crystal; space group; theory; result
AlB3P4; P-43m; GGA-PBE; "ρ 2.730 g/cm3; average nearest-neighbor distance 2.063 Å; a-axis length 4.813 Å; mean bond length at the B site for 4-fold coordination 2.038 Å; mean bond length at the Al site for 4-fold coordination 2.238 Å"
Cd8Se4TeS3; R3m; GGA-PBE; "ρ 5.140 g/cm3; average nearest-neighbor distance 2.627 Å; a-axis length 8.695 Å; cell parameter along the c axis 21.30 Å; mean bond length at the Te site for 4-fold coordination 2.792 Å; mean bond length at the S site for 4-fold coordination 2.602 Å"
Al2SbAs; P-4m2; GGA-PBE; "ρ 3.897 g/cm3; average nearest-neighbor distance 2.558 Å; mean bond length at the As site for 4-fold coordination 2.527 Å; mean bond length at the Sb site for 4-fold coordination 2.653 Å"
SnGeSc2Te5; Cm; GGA-PBE; "ρ 5.485 g/cm3; average nearest-neighbor distance 2.884 Å; a-axis length 13.39 Å; b-axis length 6.066 Å; cell parameter along the c axis 9.453 Å; lattice angle β of the conventional cell 133.5 °"
Sc2AlInN4; Pmmm; DFT-LDA; "ρ 5.644 g/cm3; average nearest-neighbor distance 2.133 Å; a-axis length 3.075 Å; b-axis length 4.425 Å; cell parameter along the c axis 6.222 Å; mean bond length at the Sc site for 6-fold coordination 2.197 Å"
Sc6InSnC2; Fm-3m; GGA-PBE; "ρ 4.665 g/cm3; average nearest-neighbor distance 2.460 Å; a-axis length 9.089 Å; mean bond length at the Sn site for 12-fold coordination 3.213 Å; mean bond length at the In site for 12-fold coordination 3.213 Å"
WMoSe2S2; P3m1; PBE+D3(BJ); "ρ 7.512 g/cm3; average nearest-neighbor distance 2.448 Å; a-axis length 3.214 Å; cell parameter along the c axis 12.40 Å; mean bond length at the Se site for 3-fold coordination 2.529 Å; mean bond length at the S site for 3-fold coordination 2.408 Å"
Ti2Ni2PtSi; P21/m; GGA-PBE; "ρ 8.588 g/cm3; average nearest-neighbor distance 2.439 Å; a-axis length 6.307 Å; b-axis length 3.537 Å; cell parameter along the c axis 7.601 Å; lattice angle β of the conventional cell 95.76 °"